Calculated properties

[HSE06] O-vacancy center near the interface of a nitrided SiO2 gate dielectric on polar-oriented 4H-SiC, 0.4 Å into the amorphous SiO2 from interface 1, the Si face, (0001), of 4H-SiC against nitrided SiO2, total charge 0, reaction: Si-Si + NH3 → Si-NH2 + H-Si (remark: one path at one site in one model; an end point may not be fully relaxed; may include a change elsewhere in the stack; the path dips below its start; not checked against measurements): E_IS relative to neutral site + NH3(g) = 0.26 eV
[HISS] normal As–As bond in the vicinity of the GaAs(001)/Al2O3 interface (GaAs with As termination), 1.0 Å into the GaAs from interface 1, the upper As-terminated (001) face of GaAs against Al2O3, total charge 0, reaction: As-As + NH3 → As-NH2 + H-As (remark: one path at one site in one model; not checked against measurements): E_IS relative to neutral site + NH3(g) = -0.70 eV, apparent activation energy relative to the separated neutral site and gas-phase NH3 = 1.63 eV
[RPBE] a regular Si-O bond near the interface of SiO2 on Si0.75Ge0.25(001) strained to Si, 0.6 Å into the Si0.75Ge0.25 from interface 1, total charge 0, reaction: Si-O + NH3 → Si-NH2 + H-O (remark: one path at one site in one model; the bonds that change differ from those named; not checked against measurements): E_IS relative to neutral site + NH3(g) = 1.14 eV, apparent activation energy relative to the separated neutral site and gas-phase NH3 = 2.93 eV, relative energy of the final state (zero: separated neutral site and NH3 gas molecule) = 2.75 eV